When CH3CH/Ru(10-15) is calculated with rev-vdW-DF2, the minimum adsorbate–surface C–Ru distance is 2.04 Å, the largest C-H bond length inside the adsorbate is 1.11 Å and the intra-adsorbate C–C bond length is 1.52 Å.